Simulation summary

When a free-standing (110) slab of nonpolar orthorhombic (Pbcn) Hf$_{0.5}$Zr$_{0.5}$O$_{2}$ with 2 cation layers (indexed on a 5.0 × 5.7 × 5.2 Å cell, Hf and Zr in alternate planes, bare) is calculated with HSE06 on r2SCAN+rVV10 geometries (remark: not checked against measurements), the energy of the crystal that it was cut from relative to the bulk monoclinic (P21/c) phase is 84.5 meV per cation. When P in place of Sc at the Σ11 (113)[1$\bar{1}$0] symmetric tilt boundary of an L1_2 Al$_{3}$Sc bicrystal (substituting for Sc 1.9 Å from the boundary plane, one solute atom per 1.11 nm²) is calculated with r2SCAN (remark: not checked against measurements; the solute relaxes over 1 Å off that site), the segregation energy from a substitutional site in bulk Al3Sc (negative if bound) is -0.46 eV. We ran PBEsol + transition-state theory with r2SCAN vibrations on Al vacancy in Al8Mo3 [C2/m] (cell with β = 101°) (remark: the same calculation in r2SCAN missed its lab check on diffusion in compounds) and found that its log10 of the defect's own diffusion coefficient in cm²/s at 300 °C (along b) is -7.7. When atomic Cl adsorbed on bare TaC(100) (coverage 0.78 per nm²) is calculated with vdW-DF2, the shortest bond from adsorbate Cl to surface Ta is 2.45 Å. We ran HSE06 on N at the O position in β-Ga$_{2}$O$_{3}$ (on the O site with 3 Ga neighbours at a mean 1.91 Å, net spin 0 μB at charge +3 and 1 μB at charge +2, in a metastable form at charge +3) (remark: one charge is never the lowest (negative U); a lower electronic state was found; the host also self-traps holes; such energies were too low in their lab check) and found that its vertical photoionization energy (hole release from charge +3) is 2.19 eV. We ran B3LYP-D4/C-PCM on the second transition state of Si-O bond rupture in the wet etching of SiO$_{2}$ by aqueous H$_{2}$PO$_{4}$⁻ (cluster model Si(OSiH$_{3}$)F$_{2}$-OSiH$_{3}$) (3 further explicit waters, etchant at 1 mol/L, associative path; at this point: Si-O forms) and found that its Si-O distance (bond to the leaving group) is 1.705 Å, its magnitude of the imaginary frequency is 69 cm-1, its Si-O distance (forming bond) is 2.846 Å and its angle between the forming bond and the bond to the leaving group is 78 degrees. We ran HSE06 on r2SCAN geometries on an O atom (bonded to 2 In and 2 Zn; 3.15 Å from the defect) at an O vacancy (charge 0; the missing O was bonded to 2 In and 2 Zn; nearest metals In at 1.7 Å, Zn at 2.2 Å, In at 2.4 Å, Zn at 2.6 Å and Zn at 3.3 Å) in amorphous indium zinc oxide with an atomic In:Zn ratio of 2:1 (remark: such values missed their lab check; a learned potential made the glass) and found that its quadrupole coupling C_Q of ¹⁷O is -2.07 MHz. We ran r2SCAN with HSE06 band edges on a P interstitial in alpha-Si$_{3}$N$_{4}$ (remark: a lower state may be missing; an unsure finite-size correction; the host's gap may be too narrow) and found that its transition level above valence band (+3/+2) is 0.67 eV and its transition level below conduction band (+3/+2) is 5.46 eV. When the reaction O-H* + WF6 → O-WF5* + HF (first ligand exchange) on OH-covered a-InGaZnO$_{4}$ with 6.9 OH nm⁻² (1.16 nm² cell) is calculated with transition-state theory on r2SCAN+rVV10 (remark: this method missed its lab check on barriers; a lower path may exist; one patch of a glass that a learned potential made; other bonds change too; the products lie above the transition state), the log10 of the rate constant of crossing the barrier in s⁻¹ (from the adsorbed state, 100 °C) is 7.9, the log10 of the rate constant of crossing the barrier in s⁻¹ (from the adsorbed state, 200 °C) is 9.0, the log10 of the rate constant of crossing the barrier in s⁻¹ (from the adsorbed state, 300 °C) is 9.7 and the log10 of the rate constant of crossing the barrier in s⁻¹ (from the adsorbed state, 400 °C) is 10.2. When a (110) superlattice of rutile TiO2 and HfO2 (2 and 2 cation planes in turn, stress-free, space group P-1) is calculated with r2SCAN+rVV10 (remark: not checked against measurements), the calculated band gap is 2.70 eV. When rock salt Zn0.67Mg0.33O with uncompensated vacancies on 2.08% of the O sites (stress-free, one quasi-random Zn32Mg16O47 cell) is calculated with HSE06 on r2SCAN+rVV10 geometries (remark: not checked against measurements), the highest filled level relative to the wurtzite phase's (aligned at the anions) is 1.30 eV and the lowest empty level relative to the wurtzite phase's (aligned at the anions) is 0.78 eV. When tetragonal Os$_{2}$Al$_{3}$ [I4/mmm] is calculated with RPBE + defect scattering theory (remark: not checked against measurements; spin-orbit coupling would change it), the residual resistivity per at.% of excess Al (dilute limit, with Al on Os's site as the compensating defect) is 53.7 μΩ cm. When silicon nitride Si-N scission by HF$_{2}$⁻ with NH$_{4}$⁺ (aqueous, cluster model Si(OH)$_{3}$-N(SiH$_{3}$)$_{2}$) (3 further explicit waters, etchant at 1 mol/L, its parts already together, associative path) is calculated with ωB97M-V/SMD//B3LYP-D4 (remark: this method missed its lab check), the electronic energy of the reactant complex relative to the separated reactants is -46.9 kJ/mol, the electronic energy of the first transition state relative to the separated reactants (Si-F forms and H transfer) is -15.2 kJ/mol, the electronic energy of the first intermediate relative to the separated reactants (adduct) is -43.7 kJ/mol, the electronic energy of the second transition state relative to the separated reactants (H transfer) is -9.2 kJ/mol, the electronic energy of the second intermediate relative to the separated reactants (adduct) is -57.4 kJ/mol and the electronic energy of the third transition state relative to the separated reactants (Si-N breaks) is -55.5 kJ/mol. We ran PBEsol on HSE06 geometries on the Al-vacancy pair (Al$_\text{Zn}$–Va$_\text{Zn}$) in ZnO (charge +1, spin 1, about Cs symmetry, nucleus: Al with 4 O at 1.73 to 1.81 Å, part of the defect, 4.8 Å from the atom with the most spin) (remark: the isotropic part lacks core polarization) and found that its isotropic ²⁷Al hyperfine coupling a is -0.42 MHz and its axial ²⁷Al hyperfine coupling b (A∥ = a + 2b) is 0.08 MHz. We ran LAK on r2SCAN geometries on an In atom (bonded to 6 O at 2.09 to 2.47 Å) in amorphous InGaZnO_x (In/Ga/Zn molar ratio 10/1/1) (defect-free, quenched sample 2) (remark: such values missed their lab check, which had only other elements; a learned potential made the glass) and found that its quadrupole coupling C_Q of ¹¹⁵In is -180 MHz. We ran a collision-limit estimate on CCSD(T)//PBE0-D3(BJ) on the gas-phase reaction HfCl3(OMe) → HfCl2(OMe) + Cl (remark: not checked against measurements) and found that its log10 of an upper bound on the high-pressure rate constant in s⁻¹ (200 °C) is -38.1, its log10 of an upper bound on the high-pressure rate constant in s⁻¹ (300 °C) is -28.3 and its log10 of an upper bound on the high-pressure rate constant in s⁻¹ (400 °C) is -21.4.